Computed values

r²SCAN+U run on KMnCl₃·2H₂O (space group P1̄, triclinic) finished: net moment = 0.45 μB per atom